Formula  System  Method  Remark  Result
neutral C atom interacting with a neutral Ir atom in vacuum  classical trajectories on the repulsive branch of the lowest potential curve found, C impinging on stationary Ir, laboratory impact energy  scalar-relativistic r2SCAN  not checked against measurements  nuclear stopping cross section at 106 eV 29.8 eV Å²; nuclear stopping cross section at 319 eV 56.3 eV Å²; nuclear stopping cross section at 1062 eV 95.5 eV Å²; nuclear stopping cross section at 3187 eV 134 eV Å²
bare Ru(0001) surface  full inhibitor layer of HCOOH (bound by HCOOH → CHO2* + ½ H2), 1.57 nm² supercell, coverage of 7.6 molecules/nm²  r2SCAN+rVV10  -  maximum opening diameter after the weakest-bound molecule is lost 2.2 Å; vdW surface coverage fraction 0.96; maximum opening diameter 1.5 Å; mean vertical distance from the surface to the molecules' topmost atoms 3.7 Å
five-coordinate site of α-AlF$_3$(01$\bar{1}$2)  reaction Al* + 3 F* + 3 HNMe2(g) → Al vacancy + Al(NMe2)3(g) + 3 HF(g) at a top Al atom (originally bonded to 5 F), in-plane supercell area: 1.92 nm2  HSE06-D3(BJ)//r2SCAN+rVV10  r2SCAN+rVV10 missed its lab check on which materials etch  overall ΔE per removed atom 8.21 eV
Si at the coincidence interface of W(001) with TiN(001)  one solute atom per 0.80 nm², matched at 8:9 surface cells, rotated by 45°, TiN strained by -0.2% and -0.2%  DFT-PBEsol  the same calculation in r2SCAN missed its lab check; an idealized interface, with no sites tried inside the TiN  change in ideal work of separation per segregant atom, Rice-Wang thermodynamic model, segregant on the TiN fracture surface (negative if embrittling) 2.37 eV
interstitial F in loosely packed, low-density amorphous InGaZnO$_4$ (4.75 g/cm³)  fluoride site in the -1 state, F–cation distances 2.02 Å (Zn) and 2.17 Å (In), E$_F$ at the CB edge, ref. ½F$_2$  DFT (r2SCAN)  a learned potential made the glass; not checked against measurements; one site in one model  formation energy in charge state -1 -3.61 eV
a-SiO$_2$ (4.1 OH/nm²)  reaction [C4H10O3P]* + Ru(chd)(CO)3 → [C4H10O3P]Ru(chd)(CO)2* + CO (Ru(chd)(CO)3 = tricarbonyl(1,3-cyclohexadiene)ruthenium) at a full inhibitor layer of butylphosphonic acid (bound by BuPO3H2 + OH* → PC4H10O3* + H2O; 3.4 per nm²), 1.45 nm² surface unit cell, gas-phase pressure of 10 Pa  transition-state theory on r2SCAN+rVV10  not checked against measurements; from a constrained structure, not a true saddle; one patch of a glass that a learned potential made; the slab has a lower form; with estimated vibrations  activation energy for reaction out of the adsorbed state from the Arrhenius equation at 250 °C 1.73 eV; log10 of the pre-exponential factor for the reaction from the adsorbed state in s⁻¹ at 250 °C 13.9; base-10 logarithm of the unimolecular rate constant from the adsorbed state in s⁻¹ at 250 °C -2.7; common logarithm of the rate coefficient for the reverse process (per second) at 250 °C 9.9; base-10 logarithm of the reactive sticking coefficient, 250 °C -15.5
Mo(111): BH$_2$OC(CH$_3$)(CHC(CH$_3$)(O))* -> BHOC(CH$_3$)(CHC(CH$_3$)(O))* + H*  -  harmonic transition-state theory on r2SCAN+rVV10//rev-vdW-DF2  the same calculation in rev-vdW-DF2 missed its lab check on barriers  log10(k$_f$/s⁻¹) at 200 °C 13.0; log10(k$_f$/s⁻¹) at 300 °C 13.1; log10(k$_f$/s⁻¹) at 400 °C 13.1; common logarithm of the rate constant of the back reaction in s⁻¹ per site, at 300 °C and unit coverages 7.9; log10 of the reactive sticking probability at 300 °C 0.0
zinc blende GaAs  H interstitial neighboring a Ga monovacancy, charge 0, spin 1, about Cs symmetry, nucleus: As with 4 Ga at 2.45 to 2.48 Å, 4.08 Å from the atom with the most spin, mean of 2 alike  DD-PBE0 on HSE06 geometries  the ground state is unsure; the isotropic part lacks core polarization  isotropic hyperfine coupling to arsenic-75 9.89 MHz; ⁷⁵As dipolar hyperfine coupling A$_{dip}$ (A∥ = A$_{iso}$ + 2A_dip) 8.24 MHz